At the RPBE + transition-state theory with r²SCAN vibrations level, the Os-Al compound OsAl (#221) (0.2 at.% excess Al) (remark: the same calculation in r2SCAN missed its lab check on diffusion in compounds; uses lower magnetic states in which it wasn't relaxed; a lower path may exist) shows a local Arrhenius slope −k_B ∂ln D/∂(1/T) at 300 °C for net-transport, non-tracer D of whole formula units of 3.55 eV, a log10 D of whole formula units (D in cm²/s, net transport, not tracer) at 100 °C of -51.9, a log10 D of whole formula units (D in cm²/s, net transport, not tracer) at 300 °C of -35.2 and a log10 D of whole formula units (D in cm²/s, net transport, not tracer) at 400 °C of -30.5. According to r2SCAN meta-GGA, Rh on Ru's site at the top of the slip by 1/3[1-100] on (0001) in Ru (elemental ruthenium) (#194) (remark: not checked against measurements; the reference site may not be converged) has a ΔE_seg (site adjacent to the fault plane, nearest position, negative = segregation favored) of -0.182 eV and a Δγ per 1% of sites (dilute random solution estimate) of -7.4 mJ/m². At the dielectric-dependent r²SCAN hybrid on r²SCAN geometries level, Sn on Ga's site at the threading screw (c-type) dislocation in GaN (gallium mononitride) (#186) (Burgers vector [0001], line along [0001], lowest core structure found, one defect per 10.4 Å of line) (remark: the same calculation in r2SCAN missed its lab check in Si) shows a binding energy to the dislocation in charge state +1 (positive = attractive) of 0.50 eV. At the r2SCAN meta-GGA level, bcc-W(001)/O/bcc-W(001) with an interfacial O areal density of 14.9 nm⁻² (listed from the bottom up, close-packed rows parallel) (remark: an idealized interface) shows an average Bader charge per O atom in the interlayer of -1.22 e and a minimum O–W separation of 2.01 Å. According to RPBE//rev-vdW-DF2, the reaction Ni(tmeda)Cl2(g) + 8 SiH2Cl2(g) → NiSi2(s) + tmeda(g) + 6 SiHCl3(g) + 5 H2(g) (tmeda: tetramethylethylenediamine) (remark: this method missed its lab check, putting depositions too far uphill) has a reaction energy from total electronic energies of -2.09 eV, a Gibbs free energy of reaction at 200 °C and 1 bar partial pressure of each gas of -3.74 eV, a Gibbs free energy of reaction at 300 °C and 1 bar partial pressure of each gas of -4.02 eV and a Gibbs free energy of reaction at 400 °C and 1 bar partial pressure of each gas of -4.32 eV. At the ωB97M-V/C-PCM//B3LYP-D4 level, the aqueous cleavage of the Si-O bond of Si(OH)2-O in the ring Si(OH)2O(SiH2O)3 (a cluster model of SiO2) by OH⁻ (3 further explicit waters, etchant at 1 mol/L, associative path) (remark: this method missed its lab check; the change with temperature is unreliable) shows a log10 k (Eyring, per bond, k in s⁻¹, 80 °C, 1 M etchant) of 3.9. At the LAK on r²SCAN geometries level, an O atom (neighbours In at 2.14 Å (which has 6 O), In at 2.17 Å (6 O), In at 2.21 Å (5 O), In at 2.22 Å (5 O); 3.46 Å from the defect) at an O vacancy holding one H (charge +1; as H on metal; the missing O was bonded to 4 In; nearest metals In at 2.2 Å, In at 2.3 Å, In at 2.4 Å, In at 2.5 Å and In at 3.7 Å) in amorphous InGaO_x (In/Ga = 1/1) (remark: such values missed their lab check; a learned potential made the glass) shows a ¹⁷O C_Q of -1.44 MHz and an asymmetry parameter of the nuclear quadrupole interaction of 0.63. According to harmonic transition-state theory on rev-vdW-DF2, CH3CH2CH2CH3* → CH3CH2CH2CH2* + H* on Al/Sc-terminated Al3Sc(111) (remark: this method missed its lab check on barriers) has a log₁₀ of the forward rate constant k_f (s⁻¹) at 200 °C of 0.4, a log₁₀ of the forward rate constant k_f (s⁻¹) at 300 °C of 2.5, a log₁₀ of the forward rate constant k_f (s⁻¹) at 400 °C of 3.9, a log10 of the reverse reaction rate per site in s⁻¹ at unit coverages and 300 °C of 3.2 and a log10 of the probability of reaction per surface impingement from the gas at 300 °C of -9.7. At the HSE06 hybrid DFT level, O on C's site next to P on Si's site in 4H-SiC (P63mc) (4H polytype, charge +2, spin 1/2, on the hexagonal site of C and the quasi-cubic site of Si, about Cs symmetry, nucleus: P with 3 C at 1.78 to 1.79 Å, part of the defect and with the most spin) shows a spin-up minus spin-down electron count in the atom's Voronoi cell of 0.503 electrons, a PAW-sphere s spin population of the atom of 0.045 electrons, a net p-electron spin within the atom's projector augmented-wave sphere of 0.316 electrons and a d-projected spin magnetization within the atom's PAW sphere of 0.002 electrons. At the ωB97M-V//ωB97X-D3(BJ) level, the gas-phase dissociation InH2(OH)⁺ → InH(OH)⁺ + H (remark: not checked against measurements) shows an energy of dissociation at 0 K of 0.29 eV. At the r²SCAN+rVV10 level, a surface Ga atom (bonded to 4 O, and to O of the adsorbate; 2.6 Å below the adsorbate-free surface's top heavy atom) beside intact adsorbed H2O on amorphous InGaZnO4 surface with OH at an areal density of 6.9 nm⁻² (coverage 0.86 per nm²) (remark: one small patch, and a learned potential made the glass; the surface is metastable, as it has a lower form) shows a shortest Ga–O bond length of 1.85 Å, a largest bonded Ga–O distance of 1.93 Å and a surface–adsorbate Ga–O bond length of 2.19 Å. According to r²SCAN + Boltzmann transport with a constant mean free path, the calcium aluminum germanide Ca3Al2Ge2 (#71) (r2SCAN structure, axes a < b < c) (remark: not checked against measurements) has a transverse orbital magnetoresistance ratio averaged over three axes for field times mean free path of 100 T nm of 0.63 %, a transverse orbital magnetoresistance ratio averaged over three axes for field times mean free path of 1000 T nm of 28 %, a three-axis-averaged longitudinal orbital magnetoresistance at Bλ = 100 T·nm of 0.40 % and a three-axis-averaged longitudinal orbital magnetoresistance at Bλ = 1000 T·nm of 12 %. According to transition-state theory on ωB97M-V//r²SCAN+rVV10, the reaction N-H* + SiCl4 → N-SiCl3* + HCl on amorphous Si2N2O surface terminated with 1.7 NH2, 3.4 OH and 3.4 NH groups per nm² (1.18 nm² cell, gas at 10 Pa) (remark: r2SCAN+rVV10 missed its lab check on sticking probabilities; its edge-sharing tetrahedra may be unusually reactive; one patch of a glass that a learned potential made; the slab has a lower form) has a common logarithm of the forward reaction rate coefficient (per second, from the adsorbed state) at 250 °C of 4.4. At the HSE06 on r²SCAN geometries level, an O atom (of a hydroxyl; neighbours Ga at 2.07 Å (which has 5 O), In at 2.24 Å (6 O), In at 2.26 Å (6 O); H at 0.978 Å; 0.98 Å from the defect) at interstitial H (charge +1; as a hydroxyl; nearest metals In at 2.4 Å, Ga at 2.5 Å, In at 2.6 Å, Ga at 3.0 Å and Ga at 3.4 Å) in amorphous InGaO_x (In/Ga = 1/5) (remark: such values missed their lab check; a learned potential made the glass) shows a ¹⁷O C_Q of -5.24 MHz and an asymmetry parameter of the nuclear quadrupole interaction of 0.25. At the RPBE//r²SCAN+rVV10 level, the etch step (*O)3GeF + HF(g) + H2O(g) → (*O)2GeF2 + *OH + H2O(g) (HF breaking the Ge-O back bond, with H2O as the proton's relay; Ge in place of the reacting Si atom) on α-cristobalite SiO2(101) with 4.9 single silanols per nm² (1.63 nm² cell) (remark: not checked against measurements) shows an energy of co-adsorption of both molecules prior to reaction (exothermic negative) of -0.78 eV, a net energy change from separated reactants to separated products at the best site located of 0.05 eV and an E(adsorbed products) − E(separated reactants) of 0.24 eV. According to PBE0-D3(BJ)//ωB97X-D3(BJ), the gas-phase dissociative ionization e⁻ + FeCp(CO) → FeCp + CO⁺ + 2 e⁻ (remark: not checked against measurements; a ground state's spin is unsure) has a thermochemical threshold E_th(0 K) of 15.79 eV. According to r²SCAN+rVV10//rev-vdW-DF2, the reaction NH3* + O* → NH2* + OH* on Si-terminated CoSi2(111) (remark: not checked against measurements) has a ΔE_rxn (species adsorbed separately) of -0.68 eV. According to DFT (PBEsol), the band of the Si-H stretch of SiH3 bonded to Si (one mode per cell) at the reacting site after the step SiH4(g) → SiH3* + H* (at the two atoms of one dimer (bare Si and bare Si)) on clean Si0.75Ge0.25(001)-2×1 (2.4 nm² cell) (remark: not checked against measurements; the product may have lower forms) has an IR intensity per cell with the field normal to the surface of 15 km/mol. According to HISS, interstitial O in amorphous In-Ga-Zn oxide (In:Ga:Zn = 2:1:2) (at a site where it rests at charge 0 as a peroxide ion, with O bonded to Ga at 1.88 Å, Zn at 2.01 Å, and O bonded to In at 2.12 Å, Zn at 2.16 Å, In at 2.50 Å) (remark: a learned potential made the glass; not checked against measurements, and a related check on crystals missed; a single hole may be bound too weakly; one site in one model) has an effective electron–electron correlation energy U of -1.07 eV. At the optB86b-vdW level, a rhombohedral-stacked WSe2 bilayer in the AbA BcB configuration (under a vertical pressure of 2 GPa, sites lettered from the bottom, anions in capitals) (remark: not checked against measurements) shows a ΔV (top vacuum − bottom vacuum) of -76.6 mV, an interlayer shear mode frequency in the rigid-layer approximation of 19.5 cm⁻¹, a rigid-layer compressional mode frequency of 34.1 cm⁻¹, a splitting between the two highest valence bands at K of 91 meV and an electrostatic potential offset Δφ of the upper layer relative to the lower (averaged over atomic positions) of -73.8 mV. At the a collision-limit estimate on ωB97M-V//PBE0-D3(BJ) level, the gas-phase reaction RuO3 → RuO2 + O (remark: not checked against measurements; unsure, as CCSD(T) disagrees) shows an upper bound on log10(k∞/s⁻¹) at 200 °C of -24.2, an upper bound on log10(k∞/s⁻¹) at 300 °C of -17.0 and an upper bound on log10(k∞/s⁻¹) at 400 °C of -11.9. At the HSE06 hybrid DFT level, Ta at an interstitial site (Ta_i) in A-lanthanum sesquioxide (remark: a lower state may be missing; spin-orbit coupling matters here, and is left out; less sure for a partly filled d or f shell; r2SCAN misplaces the host's 4f levels; the host's gap may be too narrow; this method missed its lab check) shows a charge-state transition level (+2/+3) referenced to the VBM of 3.69 eV, a charge-state transition level (+2/+3) under the CBM of 1.59 eV, a charge-state transition level (+1/+2) referenced to the VBM of 3.93 eV and a charge-state transition level (+1/+2) under the CBM of 1.34 eV. According to ωB97M-V//ωB97X-D3(BJ), the reaction SnF4(thf)(g) + e⁻ → SnF4⁻(g) + THF(g) (thf: tetrahydrofuran) (remark: not checked against measurements) has a thermochemical threshold E_th(0 K) of -1.40 eV. According to r²SCAN+rVV10, the reaction O-H* + Hf(NMe2)4 → O-Hf(NMe2)3* + HNMe2 (Hf(NMe2)4 = tetrakis(dimethylamido)hafnium) at a full inhibitor layer of ethanethiol (bound by EtSH + OH* → C2H5S* + H2O; 3.3 per nm²), less one molecule per cell, on a-HfO2 slab with 6.7 surface OH per nm² (1.19 nm² cell) (remark: not checked against measurements; an unconfirmed saddle; one patch of a glass that a learned potential made) has a TS energy relative to separated reactants of -1.35 eV and a ΔE_TS = E_TS(with inhibitor) − E_TS(without inhibitor), best site on each surface of 0.70 eV.